According to r2SCAN, Heusler ZrNi2Ga (110) (10.7 Å thick) has a surface energy of 1.67 J/m².
At the HSE06 level, Pb replacing Sn (PbSn) (next to 2 Si and 2 Sn) in Sn4Ge3Si5 (space group Pm) (on 1 of 8 sublattice sites) shows a theoretical energy separation between the highest filled and lowest empty states of 0.067 eV.
According to PBEsol, Ti3TaN (space group Pm-3m) has an electronic density of states near the Fermi level (within about 0.4 eV) of 0.655 states/eV per atom.
According to HSE06, MnCu2Ga (110) (space group Fm-3m) (8.3 Å thick) has a magnetic moment per atom of 1.09 μB per atom.
At the r2SCAN level, Be substituting for Mn in MnB (space group Cmcm) (1 in 12) shows an electronic density of states near the Fermi level (within about 0.4 eV) of 0.358 states/eV per atom, a degree of spin polarisation around E_F of 0.97 %, a net magnetic moment of the simulation cell (spin only) of 22.68 Bohr magnetons and a maximum spin magnetic moment on a single atom of 2.313 Bohr magnetons.
At the HSE06 level, a neutral Nb vacancy (VNb) in LuSi2NbO8 (space group I-4) (48-atom supercell) shows a theoretical largest E_g near the Fermi energy of 1.768 eV, a theoretical energy separation between the highest filled and lowest empty states of 0.000 eV, a net magnetic moment of the simulation cell (spin only) of 5 Bohr magnetons and a maximum spin magnetic moment on a single atom of 0.491 Bohr magnetons.
At the SOGGA level, F replacing O (FO) (site 2 of 4) in scandium orthotantalate (ScTaO4) (space group Pmn21) (on 1 of 16 sublattice sites) shows a theoretical largest E_g near the Fermi energy of 4.052 eV and a theoretical energy separation between the highest filled and lowest empty states of 0.000 eV.
At the LDA level, Hf4Bi2SbP (space group P-3m1) shows an electronic density of states near the Fermi level (within about 0.4 eV) of 0.326 states/eV per atom.
According to BEEF-vdW, YFe4Sn6 (001) (space group I-42m) (9.4 Å thick) has a magnetic moment per atom of 0.78 μB per atom.
According to BLYP, La2RuIr3 (space group P63/mmc) (remark: doubtful: it includes the strain energy of another functional's geometry) has a formation energy from the elements of -0.61 eV/atom.
At the PET-MAD-S 1.6 (machine-learned potential) level, O3-LiMoO2 shows an average volume per atom of 8.9 A^3/atom.
According to LDA, Ti4In2C (001) (space group I41/amd) (19.1 Å thick) has an electron work function of 4.19 eV.
According to r2SCAN, La2Pd2Sn (100) (space group P4/mbm) (11.7 Å thick) has an electronic density of states near the Fermi level (within about 0.2 eV) of 0.526 states/eV per atom.
At the PBEsol level, a neutral C vacancy (next to 3 Nb and 3 V) in Nb3V2C2N3 (space group P3m1) (40-atom cell) shows an electronic density of states near the Fermi level (within about 0.4 eV) of 0.481 states/eV per atom.
At the AM05 level, Si replacing P (SiP) in ScAgP2O7 (space group C2) (on 1 of 6 sublattice sites) shows a net magnetic moment of the simulation cell (spin only) of 0.986 Bohr magnetons and a maximum spin magnetic moment on a single atom of 0.221 Bohr magnetons.
According to BEEF-vdW, Pb5Se4Te (100) (space group Immm) (8.7 Å thick) (remark: doubtful: it includes the strain energy of another functional's geometry) has a surface energy of 0.30 J/m².
According to EAM (force field), MgPt4Pd4 (space group I4/mmm) has a Hill-averaged shear modulus G_H of 49.08 GPa, a VRH Young's modulus of 135.6 GPa, a C11 of 246.3 GPa, a C12 of 132.2 GPa, a C13 of 177.4 GPa and a C33 of 261.2 GPa.
According to HSE06+D3(BJ), SnSe5 (space group C2/m) has a theoretical largest E_g near the Fermi energy of 0.781 eV and a theoretical energy separation between the highest filled and lowest empty states of 0.781 eV.
At the HISS level, Cu2NiSn (space group P4/nmm) shows an electronic density of states near the Fermi level (within about 0.4 eV) of 0.282 states/eV per atom.
According to HSE12, Cs2PtHgBr6 (100) (space group I4/mmm) (15.6 Å thick) has a theoretical E_g (direct) of 2.406 eV.
According to LDA, Ag2CdGeSe2Te2 (110) (space group Fmm2) (9.2 Å thick) has an ionization potential of 5.33 eV.
At the optB88-vdW level, Ca3Ir4Sn4 (space group I-43m) shows an electronic density of states near the Fermi level (within about 0.4 eV) of 0.462 states/eV per atom.
According to HISS, La2FeAlO6 (100) (space group I4/m) (8.1 Å thick) (remark: not the ground state) has an ionization potential of 7.13 eV.
According to HISS, CaAl2O4 (space group P21/m) has a theoretical largest E_g near the Fermi energy of 7.869 eV and a theoretical energy separation between the highest filled and lowest empty states of 7.869 eV.
According to PBEsol, CoCu5Al (100) (space group I4mm) (3.9 Å thick) has a surface energy of 1.90 J/m².
According to PBEsol, Ba3RuSb2O6 (space group P-3m1) has a formation energy from the elements of -1.79 eV/atom.
According to r2SCAN, the (010) surface of Sc6O5 (space group C2/m) (4.7 Å film) has a surface energy of 1.62 J/m².
At the PET-OMat-S (machine-learned potential) level, BeZnSi2P4 (space group Ama2) shows a formation energy from the elements of -0.29 eV/atom.
At the HSE06 level, Sc2Zr2SeS5 (space group Pm) shows a formation energy from the elements of -1.87 eV/atom.
At the N12 level, LiSbS (010) (space group P21/m) (10.9 Å thick) shows an electron work function of 3.82 eV.
At the LDA level, the (11-20) surface of ZnAlSbTe (space group R3m) (6.5 Å film) shows a CBM depth below vacuum of 4.59 eV.
At the HSE06 level, Ba3Mn2S6 (space group Fmmm) shows a maximum spin magnetic moment on a single atom of 3.920 Bohr magnetons.